| formula | space group | case | expt. | method | remark | result |
|---|---|---|---|---|---|---|
| tetragonal Ag1 Pt1 Ti2 | P4/mmm | - | - | optB86b-vdW | - | DOS near E_F (about ±0.2 eV) 1.191 states/eV per atom; mean Fermi speed 3.657 10⁵ m/s |
| cubic Bi1 Hf1 Ni1 | F-43m | (110) plane strained biaxially by -1.5% | - | WC | - | DOS near E_F (about ±0.2 eV) 0.586 states/eV per atom; mean Fermi speed 4.787 10⁵ m/s |
| trigonal Ce1 Pd2 Sb2 Zr1 | P-3m1 | - | - | DFT (r2SCAN) | not the ground state | DOS near E_F (about ±0.2 eV) 1.751 states/eV per atom; spin polarisation in the vicinity of the Fermi level 69.22 %; maximum atom-resolved spin moment 0.910 Bohr magnetons |
| MoSi2-type HfPd2 | - | - | - | DFT (r2SCAN) | - | DOS near E_F (about ±0.2 eV) 0.561 states/eV per atom; mean Fermi speed 4.476 10⁵ m/s; Drude ħω_p (rms average over x, y and z) 4.827 eV; free-carrier plasma energy in the ab plane 5.185 eV; intraband plasma energy for polarisation parallel to the c axis 4.017 eV; direction-averaged resistivity scaling figure of merit (ρ_0λ) 11.71 10⁻¹⁶ Ω m² |
| trigonal Ba1 Cd2 Mg1 Pd2 | P-3m1 | - | - | r²SCAN-L | - | DOS near E_F (about ±0.2 eV) 0.446 states/eV per atom |
| SnGe5 | Imm2 | - | - | DFT-PBEsol | - | DOS near E_F (about ±0.2 eV) 0.036 states/eV per atom |
| Ti2MoCu | Fm-3m | - | - | hybrid DFT (HSE06) | - | DOS near E_F (about ±0.2 eV) 0.577 states/eV per atom; mean Fermi speed 4.673 10⁵ m/s |
| hexagonal Al3 Ti4 | P6/mmm | under +1.5% shear between [1-100] and [0001] | - | DFT (LDA) | - | DOS near E_F (about ±0.2 eV) 0.607 states/eV per atom; E_strained − E_unstrained 1.019 meV per atom; shear stress 1.414 GPa |
| cubic Ba2 Ir1 O6 Zn1 | Fm-3m | (001) plane strained biaxially by +1% | - | SCAN+rVV10 | not the ground state | DOS near E_F (about ±0.2 eV) 0.940 states/eV per atom; maximum atom-resolved spin moment 0.001 Bohr magnetons |
| tetragonal Ba2 Ir1 O4 | I4/mmm | - | - | WC | - | DOS near E_F (about ±0.2 eV) 0.537 states/eV per atom |
| trigonal C3 Nb1 Ta4 W1 | P3m1 | - | - | HISS | doubtful: the k-mesh, or the interpolation on it, may be too coarse | DOS near E_F (about ±0.2 eV) 0.246 states/eV per atom |
| Hf5Ga2C3 | R-3m | - | - | optB88-vdW | - | DOS near E_F (about ±0.2 eV) 0.245 states/eV per atom |
| rhombohedral Ru1 Si2 Zr1 | R-3m | lattice fixed to that of ZrCoSi2 | - | DFT (r2SCAN) | - | DOS near E_F (about ±0.2 eV) 0.421 states/eV per atom; mean Fermi speed 4.505 10⁵ m/s; Drude ħω_p (rms average over x, y and z) 4.605 eV; free-carrier plasma energy in the ab plane 5.014 eV; intraband plasma energy for polarisation parallel to the c axis 3.650 eV; direction-averaged resistivity scaling figure of merit (ρ_0λ) 13.18 10⁻¹⁶ Ω m² |
| NiAs-type IrSn | - | under biaxial strain of +1.5% in the (11-20) plane, other dimensions fixed | - | DFT-PBEsol | - | DOS near E_F (about ±0.2 eV) 0.398 states/eV per atom; mean Fermi speed 7.669 10⁵ m/s; E_strained − E_unstrained 10.40 meV per atom; mean biaxial stress (tension positive) 5.526 GPa |
| hexagonal Ga1 Ni1 W1 | P-62m | - | - | DFT-PBEsol | - | DOS near E_F (about ±0.2 eV) 1.067 states/eV per atom; G_VRH 61.70 GPa; VRH Young's modulus 170.0 GPa; C11 306.0 GPa; C12 168.2 GPa; C13 220.4 GPa |
| L12 MnNi3 | Pm-3m | uniaxial strain ∥ [110]: -1% | unstrained MnNi3 (Pm-3m): ordered moment 3.18 μB (for Mn, ordered alloy, average Mn moment) | LDA (VWN) | - | DOS near E_F (about ±0.2 eV) 1.291 states/eV per atom; mean Fermi speed 2.165 10⁵ m/s; spin polarisation in the vicinity of the Fermi level 16.30 %; maximum atom-resolved spin moment 2.948 Bohr magnetons |